Computed values

ZrB2 (space group P6/mmm), Re dissolved, rich limits set by the pure elements or spontaneous vacancies, ignoring other compounds by PBEsol on r²SCAN geometries (remark: not checked against measurements; may not be converged with the cell's size; this route is in doubt) -> Q_int (equilibrium, Zr-rich, from the most stable site) 9.94 eV, Q_int (equilibrium, B-rich, from the most stable site) 13.19 eV
TiSi (space group Pnma), Ga dissolved, rich limits set by the pure elements or spontaneous vacancies, ignoring other compounds by r2SCAN meta-GGA (remark: not checked against measurements) -> Q_int (equilibrium, Ti-rich, from the most stable site) 7.23 eV, Q_int (equilibrium, Si-rich, from the most stable site) 5.62 eV
HfC (space group Fm-3m), Na dissolved, rich limits set by the pure elements or spontaneous vacancies, ignoring other compounds by RPBE on r²SCAN geometries (remark: not checked against measurements) -> Q_int (equilibrium, Hf-rich, from the most stable site) 3.77 eV, Q_int (equilibrium, C-rich, from the most stable site) 4.89 eV
NbN (space group P-6m2), Zn dissolved, rich limits set by the pure elements or spontaneous vacancies, ignoring other compounds by PBEsol on r²SCAN geometries (remark: not checked against measurements) -> Q_int (equilibrium, Nb-rich, from the most stable site) 7.45 eV, Q_int (equilibrium, N-rich, from the most stable site) 10.12 eV
V2N (space group P-31m), Re dissolved, rich limits set by the pure elements or spontaneous vacancies, ignoring other compounds by optB86b-vdW on r²SCAN geometries (remark: not checked against measurements) -> Q_int (equilibrium, V-rich, from the most stable site) 5.80 eV, Q_int (equilibrium, N-rich, from the most stable site) 7.44 eV
TiC (space group Fm-3m), Nb dissolved, rich limits set by the pure elements or spontaneous vacancies, ignoring other compounds by PBEsol on r²SCAN geometries (remark: not checked against measurements) -> Q_int (equilibrium, Ti-rich, from the most stable site) 11.83 eV, Q_int (equilibrium, C-rich, from the most stable site) 12.50 eV
TiB2 (space group P6/mmm), dissolved Ge, rich limits set by the pure elements or spontaneous vacancies, ignoring other compounds by PBEsol on r²SCAN geometries (remark: not checked against measurements; may not be converged with the cell's size; this route is in doubt) -> Q_int (equilibrium, Ti-rich, from the most stable site) 10.49 eV, Q_int (equilibrium, B-rich, from the most stable site) 9.38 eV
Ta2C (space group P-3m1), Ge dissolved, rich limits set by the pure elements or spontaneous vacancies, ignoring other compounds by PBEsol on r²SCAN geometries (remark: not checked against measurements) -> Q_int (equilibrium, Ta-rich, from the most stable site) 5.05 eV, Q_int (equilibrium, C-rich, from the most stable site) 5.73 eV